| Compound | Case | Functional | Remark | Formation energy of the added N, relative to N2 at 0 K, uncorrected [eV] |
|---|---|---|---|---|
| a shorted capacitor of wurtzite Al0.67Sc0.33N (0001) between Ti-ended TiN(111) electrodes | 8 cation planes thick, ordered alloy with zigzag chains of the rarer cation, rock-salt TiN strained to fit the film, abrupt single-domain model, polarized from bottom to top, with one added N atom in the top electrode, one per 55 Å², neutral cell | LDA on r2SCAN+rVV10 geometries | not checked against measurements; the electrode is strained by up to 5.6% | 4.87 |